With TASK, we obtain for Al<sub>2</sub>InNP<sub>2</sub> (100) [I-4m2, tetragonal] (9.4 Å thick) a VBM depth below vacuum of 4.9 eV.
Calculations on Ni<sub>3</sub>Cr<sub>3</sub>Ca<sub>2</sub>SrP<sub>6</sub> [F222, orthorhombic] with MACE-MPA-0 (machine-learned potential) yield a compression modulus of 63 GPa.
Calculations on the (101) surface of FeSi2 [P4/mmm] (9.5 Å film) with SG4 yield a density of states within about 0.2 eV of the Fermi energy of 0.376 states/eV per atom.
With r2SCAN, we obtain for a neutral Sr-site vacancy in Ga<sub>3</sub>Co<sub>2</sub>Sr [Cmcm, orthorhombic] (24-atom simulation cell) a density of states within about 0.4 eV of the Fermi energy of 0.669 states/eV per atom.
With PBEsol, we obtain for the neutral Li self-interstitial in LiK<sub>2</sub>Sb [Cmcm, orthorhombic] (32-atom supercell, elemental reference states) a formation enthalpy of 0.8 eV.
With HSE06, we obtain for Al<sub>5</sub>Ni<sub>2</sub>Ti (100) [I4/mmm, tetragonal] (5.9 Å thick) a computed band gap of 0.0 eV.
With HSE06, we obtain for SnTiS<sub>4</sub> (001) [P2<sub>1</sub>/c, monoclinic] (12.2 Å thick) a computed band gap of 0.7 eV.
In experiments on MnF2 (rutile, P42/mnm), the ordered moment is 5 μB (for Mn). With rMS-RPBEl, we obtain for cotunnite-type manganese difluoride [Pnma, orthorhombic] (remark: not the ground state) a maximum spin magnetic moment on a single atom of 4.648 Bohr magnetons.
With LC-ωPBE, we obtain for ordered Hf<sub>0.5</sub>Ti<sub>0.5</sub>SiO<sub>4</sub> [Immm, orthorhombic] a computed largest E<sub>g</sub> near the Fermi energy of 8.611 eV and a computed E<sub>LUMO</sub> − E<sub>HOMO</sub> of 8.611 eV.
With r2SCAN, we obtain for Al<sub>6</sub>Zn<sub>2</sub>Fe [P-62m, hexagonal] a density of states within about 0.4 eV of the Fermi energy of 0.374 states/eV per atom.
With PBEsol+D3(BJ), we obtain for the (001) surface of Rb2SrSnTe4 [I-42m] (8.0 Å film) an electron affinity of 4.1 eV.
With LDA, we obtain for RuCoZr<sub>2</sub>Hf<sub>2</sub>Si<sub>4</sub> [Cm, monoclinic] (remark: doubtful: it includes the strain energy of another functional's geometry) a formation energy of -0.9 eV/atom.